First-principles data

LAK on r2SCAN geometries predicts that a Ga atom (bonded to 4 O at 1.83 to 1.88 Å) in InGaZnO4 quenched into the amorphous state at 3 K ps⁻¹ (defect-free, melt-quenched sample 5) (remark: such values missed their lab check; a learned potential made the glass) has a NQCC C_Q for Ga-71 of 12.2 MHz.